YAl2N3 (yttrium aluminum nitride) (#164), (10-10) surface plane, 13.4 Å thick layer by DFT-PBEsol => ionization energy 2.3 eV
Cd3Br4Cl2 (#2), freestanding sheet, 2-layer-thick film by rev-vdW-DF2 => ionization energy 7.5 eV
Hf2CN (Pmmn), (010) surface, 9.2 Å film by MACE-MPA-0 (machine-learned potential) => surface formation energy 1.8 J/m²
CsCu4As3 (cesium copper arsenide) (#123) by DFT (LDA) => density of states N(E) averaged over approximately EF ± 0.4 eV 0.506 states/eV per atom
Pb2SnS2Se (#156) by HSE06@PBE => calculated electronic band gap 0.5 eV
ordered Hf0.5Zr0.5C (#59) by DFT-PBEsol => lattice parameter a 3.282 Å, cell parameter along the b axis 4.640 Å, cell length c 6.563 Å, ρ 9.761 g/cm3, mean distance to the closest neighbouring atom 2.314 Å, shortest interatomic contact 2.310 Å
Te-I, neutral vacancy, 27-atom simulation cell by DFT-PBEsol => mean outward relaxation of the nearest neighbours around the defect -0.070 Å, maximum host-atom displacement Δr_max 0.239 Å
wurtzite GaSb (#186), (10-10) surface plane, 14.9 Å thick layer by PBEsol+D3(BJ) => ionization energy 4.3 eV; vs experimental value: GaSb (F-43m): ionisation energy = 4.76 eV
ordered Sc0.5Al0.5N (#156) by DFT-PBEsol => volume 12 Å3/atom
HfZrO4 (Pmmn), (100) surface, 7.1 Å film by PBE0@PBE => ionization energy 7.4 eV
Sr2InPO6 (#225), (1 1 0) surface plane, 10.9 Å thick layer by DFT-PBEsol => mean distance to the closest neighbouring atom 1.935 Å, film thickness (nucleus to nucleus) 10.42 Å, shortest interatomic contact 1.567 Å
ordered ZnSe0.125S0.375Te0.5 (#119) by PBE+D4 => harmonic mean of the directional hole effective masses 0.223 m_e, enthalpy of mixing ΔH_mix from the P-4m2 end members Zn2SeTe and Zn2STe 2.396 meV per atom